{"formula": "yavapaiite-type BaMoP₂O₈", "case": "biaxially strained by -0.8% in the (001) plane", "xc": "r2SCAN+rVV10", "remark": "doubtful", "density of states within about 0.4 eV of the Fermi level [states/eV per atom]": 0.216, "spin polarisation near the Fermi level [%]": 100}